First-principles data

According to BLYP, HfTiNbN3 (11-20) in P3m1 (6.2 Å film) has a density of states within about 0.2 eV of the Fermi energy of 0.513 states/eV per atom.
According to HISS, CoPdNi2 (100) in I-4m2 (3.6 Å film) (remark: doubtful: it includes the strain energy of another functional's geometry) has a surface energy γ of 1.42 J/m^2.
At the PET-MAD-S 1.6 (machine-learned potential) level, Si at the Ga position (Si_Ga) in Zr2Pt2GaBi in I-42d (1 in 4) shows an energy of substitution of 0.01 eV.
At the hybrid DFT (HSE06) level, Se at the O position (Se_O) (site 3 of 3) in CaNb3O6 in Immm (1 in 24) (remark: doubtful: the cell isn't fully relaxed) shows a density of states within about 0.4 eV of the Fermi energy of 0.169 states/eV per atom.
According to PBEsol+DMFT, TiAu2 (101) in I4/mmm (12.7 Å film) has a long-time d-shell moment in the paramagnet (maximum over sites) of 0.528 Bohr magnetons, a largest instantaneous d-shell moment m_inst of 1.711 Bohr magnetons and an effective mass enhancement of 1.446.
At the DFT-PBEsol level, Si at the Ge position (Si_Ge) in CuGeAsS in R3m (1 in 13) shows an energy of substitution of -0.33 eV.
At the PET-OMat-S (machine-learned potential) level, Al at the Ga position (Al_Ga) in Mn2ZnGa in P4/mmm (1 in 8) shows an energy of substitution of -0.17 eV.
At the r²SCAN+rVV10 level, V3CrMn (001) in Cmcm (8.1 Å film) shows a surface energy γ of 3.48 J/m^2.
According to hybrid DFT (HSE06), Nb at the U position (Nb_U) in Na4UO5 in I4/m (1 in 4) has a theoretical largest E_g near the Fermi energy of 3.191 eV, a theoretical E_gap (HOMO-LUMO) of 0.869 eV, a net magnetic moment of the simulation cell (spin only) of 1 Bohr magnetons and a maximum spin magnetic moment on a single atom of 0.242 Bohr magnetons.
At the DFT-PBEsol level, Pd4AuIn in C2/m shows a Debye temperature from elastic constants of 266.8 K.
At the hybrid DFT (HSE06) level, CoCuAl in P21/m shows a density of states within about 0.2 eV of the Fermi energy of 0.231 states/eV per atom, a degree of spin polarisation around E_F of -25.91 % and a maximum spin magnetic moment on a single atom of 1.900 Bohr magnetons.
According to SevenNet-l3i5 (machine-learned potential), KHg4As3 in P4/mmm (remark: doubtful: it relaxed to a cell whose proportions differ from the given one's by over 8%) has a frequency of the highest optical mode at Γ in the computed cell of 172.7 cm-1.
According to r²SCAN+rVV10, Se at the Te position (Se_Te) in Bi2O2Te in I4/mmm (1 in 5) has a theoretical largest E_g near the Fermi energy of 0.309 eV and a theoretical E_gap (HOMO-LUMO) of 0.309 eV.
At the r²SCAN+D3(BJ) level, LiScI4 in C2/m (remark: doubtful) shows an electron effective mass m* of 1.27 m0.
At the DFT-PBEsol level, Sc4BiS2 in P21/m shows a density of states within about 0.4 eV of the Fermi energy of 0.587 states/eV per atom.
According to OFR2, Hf5Te8 in C2/m has a theoretical bandgap of 0.00 eV.
According to DFT-PBEsol, Ag at the Mg position (Ag_Mg) (next to 2 Au, 4 Mg and 6 Pt) in Mg6Pt5Au in P2/m (1 in 12) has an energy of substitution of 1.24 eV.
At the BEEF-vdW level, the neutral O interstitial (O_i) in Co3Pd in P4/mmm (32-atom cell) shows a density of states within about 0.4 eV of the Fermi energy of 1.119 states/eV per atom, a degree of spin polarisation around E_F of -69.65 %, a net magnetic moment of the simulation cell (spin only) of 44.12 Bohr magnetons and a maximum spin magnetic moment on a single atom of 1.798 Bohr magnetons.
At the DFT (r2SCAN) level, Zr at the Ti position (Zr_Ti) in TiCu2Al4 in R3m (1 in 4) shows a density of states within about 0.4 eV of the Fermi energy of 0.467 states/eV per atom.
According to MACE-MPA-0 (machine-learned potential), Ni3In4 (001) in C2/m (4.9 Å film) has a surface energy γ of 0.86 J/m^2.
At the HISS level, WIr8 in I4/mmm shows a density of states within about 0.2 eV of the Fermi energy of 0.527 states/eV per atom.
At the PBEsol+DMFT level, La3Co2Ga3 in C2/m shows a long-time d-shell moment in the paramagnet (maximum over sites) of 0.127 Bohr magnetons, a largest instantaneous d-shell moment m_inst of 1.419 Bohr magnetons and an effective mass enhancement of 1.154.
According to DFT-PBEsol, In substituting for Ge (9-fold site) in CuCo2Ge2 in P2/c (1 in 12) (remark: doubtful: it relaxed to a cell whose proportions differ from the given one's by over 8%) has an energy of substitution of 0.74 eV.
At the DFT-PBEsol level, a neutral Co antisite on the Cu site (Co_Cu) (site 2 of 2) in Co5Cu3 in Fmm2 (32-atom cell, Co-rich) shows a defect formation energy of 0.09 eV.
At the DFT-PBEsol level, a neutral Pt monovacancy (V_Pt) (site 1 of 5) in TaFePt14 in P4/mmm (32-atom cell) shows a mean outward displacement of first-shell atoms from the defect site of -0.040 Å and a largest displacement magnitude among host-lattice atoms of 0.052 Å.
At the DFT (r2SCAN) level, Ti5In4 in I4/mmm shows a density of states within about 0.2 eV of the Fermi energy of 0.634 states/eV per atom.
At the hybrid DFT (HSE06) level, a neutral Pd monovacancy (V_Pd) (site 4 of 4) in Ca3MgPd8 in Cm (36-atom cell) shows a density of states within about 0.4 eV of the Fermi energy of 0.355 states/eV per atom.
According to WC, As substituting for Sn in A15 Mo3Sn in Pm-3n (25% As) has a density of states within about 0.4 eV of the Fermi energy of 0.562 states/eV per atom.
At the r²SCAN+rVV10 level, VMnFeGa (110) in F-43m (4.0 Å film) (remark: doubtful) shows a WF of 4.45 eV.
At the DFT (r2SCAN) level, a neutral In monovacancy (V_In) (site 4 of 4) in In4GaAl2N7 in Cm (28-atom cell) shows a theoretical largest E_g near the Fermi energy of 0.333 eV and a theoretical E_gap (HOMO-LUMO) of 0.333 eV.
At the MACE-MPA-0 (machine-learned potential) level, MgSc2O (11-20) in R3m (4.8 Å film) shows a surface energy γ of 1.12 J/m^2.
At the PET-MAD-S 1.6 (machine-learned potential) level, P at the Se position (P_Se) (site 4 of 7) in Hf4Se7Te in P3m1 (1 in 21) (remark: doubtful: it includes the strain energy of another functional's geometry) shows an energy of substitution of 1.97 eV.